Simulation summary

Within PBEsol, the (010) surface of yttrium zirconium antimonide Y$_{5}$ZrSb$_{6}$ [No. 12] (slab thickness = 19.3 Å) is found to have a mean density of states in a window of roughly ±0.2 eV centred on E$_{F}$ of 0.299 states/eV per atom.

Within r²SCAN, a (0001) surface slab of Zr$_{3}$In intermetallic (~10 Å thick, outermost In replaced by Pb) is found to have a mean density of states in a window of roughly ±0.2 eV centred on E$_{F}$ of 1.189 states/eV per atom.

Within HSE12, the (110) surface of AuZn$_{2}$Ga intermetallic [No. 123] (slab thickness = 12.3 Å) is found to have a mean density of states in a window of roughly ±0.2 eV centred on E$_{F}$ of 0.200 states/eV per atom.

The (100) surface of MgTi$_{2}$Ga$_{2}$ intermetallic [No. 127] (slab thickness = 6.9 Å) was studied in r²SCAN-L, where its mean density of states in a window of roughly ±0.2 eV centred on E$_{F}$ equals 0.924 states/eV per atom.

Pt2Ni2Cu5Al [C2] was studied in HSE06, where its mean density of states in a window of roughly ±0.2 eV centred on E$_{F}$ equals 0.342 states/eV per atom.

Within HSE06, the (110) surface of Ti$_{5}$Ru$_{4}$Cu intermetallic [No. 83] (slab thickness = 14.4 Å) is found to have a mean density of states in a window of roughly ±0.2 eV centred on E$_{F}$ of 0.459 states/eV per atom.

The (110) surface of MgMnRhPt intermetallic [No. 216] (slab thickness = 6.5 Å) was studied in LDA, where its mean density of states in a window of roughly ±0.2 eV centred on E$_{F}$ equals 0.847 states/eV per atom, its spin polarization near E$_{F}$ equals 34.71 % and its maximum local spin moment equals 3.628 Bohr magnetons.

Within mBEEF, the (010) surface of Sc3NiCu2 [Cmmm] (20.2 Å film) is found to have a mean density of states in a window of roughly ±0.2 eV centred on E$_{F}$ of 0.755 states/eV per atom.

A (100) film of Pd7Ni5 (about 11 Å thick) was studied in LDA, where its mean density of states in a window of roughly ±0.2 eV centred on E$_{F}$ equals 1.722 states/eV per atom, its spin polarization near E$_{F}$ equals -69.56 % and its maximum local spin moment equals 0.856 Bohr magnetons.

Within MS-PBEl, Ag$_{2}$ClF$_{2}$ [No. 70] is found to have a mean density of states in a window of roughly ±0.2 eV centred on E$_{F}$ of 0.600 states/eV per atom.

Within rev-vdW-DF2, the (111) surface of MoZn3 [Pm-3m] (4.4 Å film) (remark: doubtful) is found to have a mean density of states in a window of roughly ±0.2 eV centred on E$_{F}$ of 1.142 states/eV per atom.

The (110) surface of CaRhP [I41md] (10.2 Å film) was studied in r²SCAN, where its mean density of states in a window of roughly ±0.2 eV centred on E$_{F}$ equals 0.371 states/eV per atom.

RhCu intermetallic [No. 141] was studied in HSE12, where its mean density of states in a window of roughly ±0.2 eV centred on E$_{F}$ equals 0.394 states/eV per atom and its Fermi-surface average of v$_{F}$ equals 4.361 10⁵ m/s.

The (010) surface of Zr2Ta3Ge4 [P21/c] (13.9 Å film) was studied in r²SCAN+SOC, where its mean density of states in a window of roughly ±0.2 eV centred on E$_{F}$ equals 0.415 states/eV per atom.

The (010) surface of barium strontium rhenium oxide Ba$_{2}$SrReO$_{6}$ [No. 12] (slab thickness = 6.0 Å) was studied in HSE06 (remark: doubtful: the average over energy may be far from the value at the Fermi level itself, and can even change the other way), where its mean density of states in a window of roughly ±0.2 eV centred on E$_{F}$ equals 0.493 states/eV per atom.

Within HISS, a (110) surface slab of Pt$_{3}$Pd$_{2}$ intermetallic (thickness ≈ 8 Å, indexed as {100} in the underlying cubic cell) is found to have a mean density of states in a window of roughly ±0.2 eV centred on E$_{F}$ of 0.774 states/eV per atom.

The (10-10) surface of Ba2PdAu6Si [R-3m] (7.6 Å film) was studied in HSE06, where its mean density of states in a window of roughly ±0.2 eV centred on E$_{F}$ equals 0.228 states/eV per atom.

Within r²SCAN+rVV10+SOC, the (110) surface of Y$_{5}$Sc$_{4}$Rh$_{4}$ intermetallic [No. 87] (slab thickness = 8.3 Å) is found to have a mean density of states in a window of roughly ±0.2 eV centred on E$_{F}$ of 1.165 states/eV per atom.

Within vdW-DF3-opt2, the (10-10) surface of Nb$_{6}$CN$_{2}$ [No. 162] (slab thickness = 13.8 Å) is found to have a mean density of states in a window of roughly ±0.2 eV centred on E$_{F}$ of 0.616 states/eV per atom.

Within PBEsol, the (100) surface of lanthanum copper cobalt phosphide LaCuCoP$_{2}$ [No. 119] (slab thickness = 3.9 Å) is found to have a mean density of states in a window of roughly ±0.2 eV centred on E$_{F}$ of 0.524 states/eV per atom.

Within r²SCAN, a (100) surface slab of barium silver germanide BaAg$_{2}$Ge$_{2}$ (~9 Å thick, outermost Ag replaced by Au) (remark: doubtful) is found to have a mean density of states in a window of roughly ±0.2 eV centred on E$_{F}$ of 0.473 states/eV per atom.

The (001) surface of hafnium nickel phosphide HfNi$_{4}$P$_{2}$ [No. 136] (slab thickness = 8.8 Å) was studied in HSE06, where its mean density of states in a window of roughly ±0.2 eV centred on E$_{F}$ equals 0.462 states/eV per atom.

Within PBEsol, the (11-20) surface of RhAuSn$_{2}$ intermetallic [No. 164] (slab thickness = 10.4 Å) is found to have a mean density of states in a window of roughly ±0.2 eV centred on E$_{F}$ of 0.481 states/eV per atom.

Within r²SCAN+rVV10, the (110) surface of Y$_{4}$RuNi$_{3}$ intermetallic [No. 123] (slab thickness = 7.1 Å) is found to have a mean density of states in a window of roughly ±0.2 eV centred on E$_{F}$ of 0.860 states/eV per atom.